First-principles data

DFT-r2SCAN predicts that rhombohedral ordered Ga₀.₂₅Al₀.₇₅N (space group #160) (under an applied pressure of 8 GPa) has a cell parameter a of 3.076 Å, a unit cell dimension c of 30.14 Å, a calculated density of 4.169 g/cc, a ⟨d_NN⟩ of 1.872 Å, a shortest Al–neighbor distance in the first coordination shell of 1.858 Å and a maximum first-shell bond length around aluminum of 1.879 Å.
DFT-r2SCAN predicts that Mo2Ru4CuAl (space group R-3m) has a cell parameter a of 4.279 Å, a unit cell dimension c of 20.97 Å, a calculated density of 10.29 g/cc and a ⟨d_NN⟩ of 2.592 Å.
HSE06+D3 predicts that triclinic AgAuN₄Te₂ (space group #2) (uniaxial strain ε = +1.5% along [010]) has a cell parameter a of 4.044 Å, a lattice constant b of 6.585 Å, a unit cell dimension c of 8.573 Å, a calculated density of 4.538 g/cc, a ⟨d_NN⟩ of 1.848 Å and a shortest Te–neighbor distance in the first coordination shell of 2.565 Å.
DFT-HSE06 predicts that rhombohedral ordered Mg₀.₅Hg₀.₅O (space group #166) (uniaxial strain ε = -1% along [11̄00]) has a cell parameter a of 3.195 Å, a unit cell dimension c of 18.08 Å, a calculated density of 7.953 g/cc, a ⟨d_NN⟩ of 2.014 Å, a shortest Mg–neighbor distance in the first coordination shell of 2.110 Å and a maximum first-shell bond length around magnesium of 2.124 Å.
HSE06+D3 predicts that monoclinic HgTeS₂ (space group #12) has a cell parameter a of 7.841 Å, a lattice constant b of 3.806 Å, a unit cell dimension c of 7.170 Å, a calculated density of 6.437 g/cc, a ⟨d_NN⟩ of 2.452 Å and an average distance d_avg from S to the 3 nearest atoms of 2.574 Å.
DFT-r2SCAN gives orthorhombic InB₄N₅ (space group #44) (under an applied pressure of 3 GPa) a cell parameter a of 2.698 Å, a lattice constant b of 14.01 Å, a unit cell dimension c of 3.862 Å, a calculated density of 5.191 g/cc, a ⟨d_NN⟩ of 1.621 Å and a shortest In–neighbor distance in the first coordination shell of 2.047 Å.
DFT-r2SCAN gives tetragonal Rb₃CdH₅ (space group #140) (biaxial ε_∥ = +0.8%, (001) plane) a cell parameter a of 8.023 Å, a unit cell dimension c of 12.07 Å, a calculated density of 3.196 g/cc, a ⟨d_NN⟩ of 2.321 Å, a shortest Rb–neighbor distance in the first coordination shell of 2.892 Å and a maximum first-shell bond length around rubidium of 3.339 Å.
r2SCAN+rVV10 gives monoclinic Cd₂MnI₅Cl (space group #8) a cell parameter a of 7.132 Å, a lattice constant b of 12.49 Å, a unit cell dimension c of 6.820 Å, a calculated density of 5.194 g/cc, a ⟨d_NN⟩ of 2.793 Å and a conventional unit cell angle β of 90.56 degrees.